DFT results

[r²SCAN+rVV10] Ru(0001) with 4.0 Cl/nm² on the terrace, etch step *RuCl2 + *Cl → RuCl3(g) (the Ru is an adatom, and takes Cl from the terrace), lateral cell area of 1.01 nm² (remark: a structure isn't fully relaxed; other bonds change too): Ru-Cl separation at the saddle point (bond formed in the reaction) = 2.57 Å, Ru–Cl distance at the saddle point, shorter of two bonds broken by the reaction = 3.93 Å, Ru–Cl distance at the saddle point, longer of two bonds broken by the reaction = 4.39 Å, ν_imag of the transition state (lower bound) = 51 cm^-1